{"compound": "a free-standing (110) film of 6 cation layers cut from tetragonal (P42/nmc) HfO2", "system": "indexed on a 3.6 × 3.6 × 5.2 Å cell, at +1.5% biaxial strain, bare, held to its symmetry", "method": "r2SCAN on r2SCAN+rVV10 geometries", "remark": "not checked against measurements", "energy of the equally strained crystal that it was cut from relative to the bulk monoclinic (P21/c) phase without strain [meV per cation]": 159.3}
{"compound": "180° ferroelectric domain wall lying in the (10-10) plane of wurtzite Al0.917La0.083N", "system": "zigzag IDB*, single disorder realization, 216 sites", "method": "r2SCAN on r2SCAN+rVV10 geometries", "remark": "not checked against measurements", "wall energy [mJ/m²]": 157, "mean barrier for the wall to move one step, held flat [mJ/m²]": 561}
{"compound": "(In, Ta) co-doped rutile TiO2 with 1 In and 1 Ta on Ti sites in 8 formula units", "system": "lowest in energy of the configurations sampled, zero-stress P1 structure, undistorted rutile axes a ≤ b, monodomain at 0 K with strain held fixed", "method": "PBEsol", "remark": "the same calculation in r2SCAN+rVV10 missed its lab check; functionals give different space groups; seems to include a switch that may be irreversible; the cell is polar, so this may be a frozen ferroelectric's response; undoped rutile TiO2 comes out much too soft", "permittivity between fields of ±1 MV/cm (along b)": 207, "polarization induced by 1 MV/cm (along b, in the stiffer sense) [μC/cm²]": 15.66, "energy density stored at 1 MV/cm (along b, in the stiffer sense) [J/cm³]": 8.35, "polarization induced by 1 MV/cm (along b, in the softer sense) [μC/cm²]": 20.84, "energy density stored at 1 MV/cm (along b, in the softer sense) [J/cm³]": 5.03}
{"compound": "one adsorbed Ir atom on the bare (100) surface of TiC", "system": "no chemical reaction with the support", "method": "RPBE", "remark": "the same calculation in r2SCAN+rVV10 missed its lab check", "binding energy against the free atom (positive if bound) [eV]": 4.39}
{"compound": "bond scission of adsorbed CH2C(O)CHC(CH2)O that gives CH2C(O)CHC(CH)O* and H* on molybdenum (111)", "method": "r2SCAN+rVV10//rev-vdW-DF2", "remark": "not checked against measurements", "reaction energy (each species adsorbed separately) [eV]": 0.00}
{"compound": "aluminum", "space_group": "Fm-3m", "system": "cleavage through a sheet of interstitial C in the (111) plane, carbon sheet concentration 3.63/nm², equivalent to 1 in every 4 primitive planar cells, neutral supercell, split at an interlayer distance of 2.30 Å", "method": "PBEsol on rescaled r2SCAN geometries", "remark": "not checked against measurements", "change in the rigid work of separation per C atom (from the pure crystal's) [eV]": 0.77, "peak traction (in rigid separation, estimated at r2SCAN's peak opening) [GPa]": 15.2, "relative change in the peak traction (from the pure crystal's, estimated at r2SCAN's peak opening) [%]": 25.0}
{"compound": "wz-GaN with a cation-site Lu concentration of 33.3%", "system": "fully relaxed, single Ga32Lu16N48 SQS", "method": "r2SCAN+rVV10", "remark": "not checked against measurements", "lattice constant a [Å]": 3.358, "lattice constant c [Å]": 5.262}
{"compound": "single gas-phase pair of neutral Sb and Os atoms", "system": "lowest state found, E_int/Vnn, with Vnn the nuclear repulsion energy", "method": "scalar-relativistic r2SCAN", "remark": "not checked against measurements; lacks spin-orbit coupling, which matters here", "screening function (1.8 Å apart)": 0.000181, "screening function (2 Å apart)": -1.6e-05, "screening function (2.2 Å apart)": -9.69e-05}
{"compound": "amorphous ternary oxide containing indium and zinc in a mole ratio of 1 to 3", "system": "H atom (of a hydroxyl; nearest O at 0.976 and 1.77 Å; its O has Zn at 2.09 Å (which has 4 O), In at 2.24 Å (6 O), In at 2.26 Å (6 O)) at interstitial H (charge -1; as a hydroxyl; nearest metals Zn at 2.2 Å, Zn at 2.3 Å, In at 2.5 Å, In at 2.6 Å and In at 2.6 Å)", "method": "LAK on r2SCAN geometries", "remark": "such values missed their lab check, which had only other elements; a learned potential made the glass; it may ionize in a larger cell; metals trap two of the electrons, and in HSE06 such forms are almost never as stable as charge +1; includes a lasting rearrangement of the glass", "quadrupole coupling C_Q of ²H [MHz]": 0.248, "field-gradient asymmetry η": 0.03}
{"compound": "4H-SiC", "space_group": "P63mc", "system": "interstitial C next to interstitial N, 4H polytype, charge -1, C1 symmetry, local vibrational mode: the 6th highest of 7, in a phonon gap", "method": "r2SCAN", "share of the mode's kinetic energy (on a nearby C, the lower in share of 2 such)": 0.03}
{"compound": "Si-terminated C49-TiSi2(021) (unit cell with a < c < b) with an adsorbed layer of CH3CH(CH3)O", "system": "slab cell with a surface area of 1.36 nm²", "method": "optB88-vdW//rev-vdW-DF2", "remark": "not checked against measurements", "mean formation energy per adsorbate (0.7 per nm², against CH4(g), H2O(g) and H2(g)) [eV]": 0.32, "mean formation energy per adsorbate (1.5 per nm², against CH4(g), H2O(g) and H2(g)) [eV]": 0.35, "mean formation energy per adsorbate (2.2 per nm², against CH4(g), H2O(g) and H2(g)) [eV]": 0.40, "mean formation energy per adsorbate (2.9 per nm², against CH4(g), H2O(g) and H2(g)) [eV]": 0.50, "mean formation energy per adsorbate (3.7 per nm², against CH4(g), H2O(g) and H2(g)) [eV]": 0.57, "mean formation energy per adsorbate (4.4 per nm², against CH4(g), H2O(g) and H2(g)) [eV]": 0.71}
{"compound": "gaseous GeMe(OH)3", "method": "PBE0-D3(BJ)", "Ge-C distance (centre to ligand) [Å]": 1.913, "Ge-O distance (centre to ligand) [Å]": 1.769, "intrinsic atomic orbital charge on the central Ge [e]": 1.55, "Bader charge on the central Ge [e]": 2.26}
{"compound": "a shorted capacitor of wurtzite Al0.67Sc0.33N (0001) between Pt(111) electrodes", "system": "10 cation planes thick, ordered alloy with zigzag chains of the rarer cation, fcc Pt strained to fit the film, abrupt single-domain model, at the interface that the polarization points away from", "method": "r2SCAN+rVV10", "remark": "not checked against measurements", "areal density of contacts from the film's N to the electrode's Pt [per nm²]": 10.9, "shortest length of contacts from the film's N to the electrode's Pt [Å]": 2.09, "mean length of contacts from the film's N to the electrode's Pt [Å]": 2.12, "areal density of contacts from the film's Sc to the electrode's Pt [per nm²]": 14.5, "shortest length of contacts from the film's Sc to the electrode's Pt [Å]": 2.66, "mean length of contacts from the film's Sc to the electrode's Pt [Å]": 3.32}
{"compound": "Ce-doped Pca21 HfO2, 12.5% of cation sites, with (010)-layered dopants occupying adjacent cation planes in sequence", "system": "unstrained Hf28Ce4O64 supercell", "method": "r2SCAN", "remark": "not checked against measurements", "mean optical permittivity": 5.00}
{"compound": "GaP", "space_group": "F-43m", "system": "antiphase boundary on (110), after sliding sideways from the ideal structure", "method": "HSE06 on r2SCAN geometries", "remark": "not checked against measurements", "fault energy [mJ/m²]": 590}
{"compound": "PH3 on H-terminated diamond(100)-(2×1), one H per dimer atom", "system": "adsorbed as the whole molecule, 0.99 per square nanometre", "method": "HSE06-D3//r2SCAN+rVV10", "remark": "not checked against measurements", "adsorption energy (negative if bound) [eV]": -0.19}
{"compound": "gallium nitride", "system": "pair made of oxygen at the nitrogen position and a vacancy on the gallium sublattice (O_N–V_Ga), charge +1, spin 3/2, about Cs symmetry, nucleus: N with 4 Ga at 1.94 to 1.96 Å, 2.98 Å from the atom with the most spin, mean of 2 alike", "method": "HSE06", "remark": "a state with opposed spins is lower; the ground state is unsure", "principal ¹⁴N hyperfine value (smallest in size) [MHz]": 0.84, "principal ¹⁴N hyperfine value (middle in size) [MHz]": 0.85, "principal ¹⁴N hyperfine value (largest in size) [MHz]": 3.31, "core-polarization part of the isotropic ¹⁴N hyperfine coupling [MHz]": -0.78}
{"compound": "AlCp adsorbed on Al-terminated γ-TiAl(110)", "method": "rev-vdW-DF2", "zero-point energy change on adsorption [eV]": 0.03, "net Bader charge on the adsorbate [e]": -0.03, "work function change on adsorption (one adsorbate per 1.37 nm²) [eV]": -0.43, "highest harmonic wavenumber of the adsorbate [cm-1]": 3151}
{"compound": "clean AlN (10-10)", "system": "reaction Si (adatom) + Al (top layer) → Si (top layer) + Al (adatom) (an adatom's exchange into the top layer), in-plane supercell area 1.23 nm²", "method": "r2SCAN+rVV10", "remark": "not checked against measurements", "activation barrier [eV]": 1.59, "reverse barrier [eV]": 1.54}
{"compound": "ScRhGe (scandium rhodium germanide)", "space_group": "P-62m", "system": "r²SCAN geometry", "method": "r2SCAN+SOC", "ballistic conductance per area (across the (0001) plane) [×10¹⁵ S/m²]": 0.759, "ballistic conductance per area (across the (10-10) plane) [×10¹⁵ S/m²]": 0.150, "ballistic conductance per area (across the (11-20) plane) [×10¹⁵ S/m²]": 0.150, "ballistic conductance per area (across the (10-11) plane) [×10¹⁵ S/m²]": 0.640}
{"compound": "amorphous In-Ga-Zn oxide (In:Ga:Zn = 3:1:2)", "system": "O atom (bonded to 3 In and 1 Zn; 2.93 Å from the defect) at an O vacancy holding one H (charge -1; as H on metal; the missing O was bonded to 2 In and 2 Zn; nearest metals In at 1.3 Å, In at 1.7 Å, In at 2.8 Å, Zn at 3.8 Å and Ga at 3.8 Å)", "method": "r2SCAN", "remark": "such values missed their lab check; a learned potential made the glass; metals trap two of the electrons, and in HSE06 such forms are almost never as stable as charge +1", "quadrupole coupling C_Q of ¹⁷O [MHz]": 1.00, "field-gradient asymmetry η": 0.66}
{"compound": "gaseous AsH2(NCO)", "system": "name: (isocyanato)arsine", "method": "binary-encounter-Bethe (BEB) theory on Hartree-Fock orbitals with an ωB97M-V threshold", "remark": "not checked against measurements", "peak total electron-impact ionization cross section [Å²]": 8.24, "electron energy at the peak of the ionization cross section [eV]": 78}
{"compound": "silicon nitride", "space_group": "P63/m", "system": "cleavage through a sheet of interstitial H in the (10-10) plane, β-Si3N4 type, H coverage of the cleavage plane 4.53 atoms/nm² (1 per primitive 1×1 cell), neutral supercell, cleavage between atomic layers 1.24 Å apart, Si termination on both faces", "method": "r2SCAN", "remark": "not checked against measurements", "change in the rigid work of separation per H atom (from the pure crystal's) [eV]": -2.04, "peak traction (in rigid separation) [GPa]": 50.9, "relative change in the peak traction (from the pure crystal's) [%]": -9.9}
{"compound": "(Ca, Ti) co-doped layered hexagonal GaN with 4.17% Ca and 4.17% Ti on the cation sites, layers held flat", "system": "fully relaxed, single Ga44Ca2Ti2N48 SQS", "method": "LDA", "remark": "not checked against measurements", "energy relative to the wurtzite phase [meV per formula unit]": 411.7}